{"formula": "ScNb2Al4", "sg": "I4/mmm", "case": "on the lattice of LuNb2Al4", "xc": "hybrid DFT (HSE06)", "calculated VBM–CBM gap [eV]": 0.00}
{"formula": "Ag4CuCl5", "sg": "R3m, No. 160", "xc": "hybrid DFT (HSE06)", "calculated VBM–CBM gap [eV]": 2.05}
{"formula": "MnFeHfSn2", "sg": "I-4m2, No. 119", "xc": "DFT (r2SCAN)", "E_form [eV/atom]": 0.07}
{"formula": "uranium dialuminide (UAl2)", "sg": "Fd-3m, No. 227", "case": "uniaxial strain ∥ [001]: +2.4%", "xc": "DFT-PBEsol", "density of electronic states g(E) within roughly 0.2 eV on either side of the Fermi level [states/eV per atom]": 1.795, "spin polarization P close to the Fermi level [%]": 39.54, "highest spin moment of any atom [μ_B]": 2.023, "E_strained − E_unstrained [meV atom⁻¹]": 6.380, "uniaxial tensile stress (negative in compression) [GPa]": 4.414}
{"formula": "Ga4BNAs4", "sg": "Imm2, No. 44", "xc": "PET-OMAD-S (machine-learned potential)", "min. optical phonon freq. at Γ (imag. as negative) [cm⁻¹]": -626.4}
{"formula": "CsO2Cl", "sg": "Cmcm, No. 63", "case": "(100)-plane biaxial strain: -3%", "xc": "hybrid DFT (HSE06)", "calculated lowest direct bandgap [eV]": 4.581, "hole effective mass (harmonic mean over directions) [m_e]": 2.201, "E_strained − E_unstrained [meV atom⁻¹]": 2.885, "direction-averaged in-plane stress σip (positive for tension) [GPa]": -0.543}
{"formula": "Al3S4", "sg": "C2/m, No. 12", "xc": "hybrid DFT (HSE06)", "calculated VBM–CBM gap [eV]": 0.00}
{"formula": "zircon-type ZrSiO4", "case": "(110)-plane biaxial strain: -1%", "xc": "DFT (r2SCAN)", "E_strained − E_unstrained [meV atom⁻¹]": 2.460, "direction-averaged in-plane stress σip (positive for tension) [GPa]": -3.400}
{"formula": "BaCaSi4", "sg": "P6/mmm, No. 191", "xc": "PET-OMat-S (machine-learned potential)", "E_form [eV/atom]": -0.33}
{"formula": "La3Rh2CdGa2", "sg": "Amm2, No. 38", "xc": "DFT (LDA)", "K0 [GPa]": 79}
{"formula": "Hg3S2Se", "sg": "R3m, No. 160", "xc": "DFT-PBEsol", "min. optical phonon freq. at Γ (imag. as negative) [cm⁻¹]": 20.65}
{"formula": "Sr4Au3Sn", "sg": "Pmm2, No. 25", "xc": "DFT (LDA)", "remark": "doubtful: it includes the strain energy of another functional's geometry", "E_form [eV/atom]": -0.71}
{"formula": "TiNbS4", "sg": "C2/m, No. 12", "xc": "BEEF-vdW", "remark": "doubtful: it includes the strain energy of another functional's geometry", "E_form [eV/atom]": -1.00}
{"formula": "Y8Pd", "sg": "P-62m", "case": "-2.4% biaxial strain in the (0001) plane", "xc": "DFT (r2SCAN)", "out-of-plane strain normal to (0001) [%]": 1.922}
{"formula": "Zr3Ti2VCu2", "sg": "C2, No. 5", "xc": "DFT (r2SCAN)", "mean bond length between the Cu site and its 12 nearest neighbours [Å]": 2.906}
{"formula": "ZrIr6Al", "sg": "P4/mmm, No. 123", "case": "uniaxial strain ∥ [001]: -2%", "xc": "WC", "density of electronic states g(E) within roughly 0.2 eV on either side of the Fermi level [states/eV per atom]": 0.812}